Simulation summary

Gd16Ga8O35 (P1) by DFT (r2SCAN) -> modulus of rigidity (G) 54 GPa, Young's modulus 141 GPa
rhombohedral Sr₄H₂O₃ (R3̄m, no. 166) by DFT (r2SCAN) -> modulus of rigidity (G) 39 GPa, Young's modulus 98 GPa
cubic BaGe₂Se₅ (Fd3̄m, no. 227) by r2SCAN+rVV10 -> modulus of rigidity (G) 14 GPa, Young's modulus 36 GPa
monoclinic Pd₆Sn₅ (C2/c, no. 15) by DFT (r2SCAN) -> modulus of rigidity (G) 37 GPa, Young's modulus 101 GPa
La2Pt2SiAs (Imm2) by DFT (r2SCAN) -> modulus of rigidity (G) 37 GPa, Young's modulus 101 GPa
GaAl4S8 (F-43m) by r2SCAN+rVV10 -> modulus of rigidity (G) 23 GPa, Young's modulus 63 GPa
rhombohedral Na₄Sn₂Ge₃O₁₂ (R3̄c, no. 167) by DFT (r2SCAN) -> modulus of rigidity (G) 54 GPa, Young's modulus 138 GPa
orthorhombic Pr₅InAs₄ (Cmcm, no. 63) by r2SCAN+rVV10 -> modulus of rigidity (G) 41 GPa, Young's modulus 103 GPa